First-principles data

r2SCAN meta-GGA gives a ReW<sub>2</sub>Ti(112) slab (Immm, orthorhombic) (remark: on (112), with the saddle 1.95 eV below the gas) a r2SCAN activation energy for CO dissociation from the gas phase of 0.00 eV.